Simulation summary

DFT-HSE06 run on Cd3Mg3S2Se4 [P3m1] finished: computed lowest direct bandgap = 2.247 eV, harmonic average of the effective mass of holes over crystal directions = 0.514 m_0
DFT-HSE06 run on Zn2STe [P-4m2], -0.8% uniaxial strain along [001] finished: computed lowest direct bandgap = 1.941 eV
DFT-r2SCAN run on Pt2AgAu [P2/m], (001) in-plane biaxial strain of +1% finished: lowest zone-centre optic mode frequency (negative when imaginary) = 69.24 cm-1
vdW-DF2 run on SnGe5Si2 [Cmm2], +4.5% biaxial strain in the (001) plane finished: mean atomic volume = 28.1 Å³ per atom
optB86b-vdW run on Cd4SnSiO8 [F-43m] (remark: doubtful) finished: harmonic average of the effective mass of holes over crystal directions = 1.345 m_0
HSE12s run on Ge3Si5 [P-4m2] finished: computed energy gap = 1.01 eV
MACE-MPA-0 (machine-learned potential) run on ZnGa2Te4 [P-42m] finished: mean atomic volume = 31.7 Å³ per atom
optPBE-vdW run on MgMnO3 [R-3] (remark: not the ground state) finished: net magnetic moment μ = 0.60 μB/atom
DFT (LDA) run on CsRbK2O4 [C2] finished: average electron effective mass = 0.93 m_0
DFT (LDA) run on Ca2La4Pb2ON [I4/mmm] (remark: doubtful: it includes the strain energy of another functional's geometry) finished: enthalpy of formation = -1.37 eV atom⁻¹
DFT-r2SCAN run on zinc-blende SiGe finished: mean atomic volume = 21.3 Å³ per atom
DFT (LDA) run on In2B2PSb3 [R3m] finished: density of states within about 0.2 eV of the Fermi energy = 0.182 states/eV per atom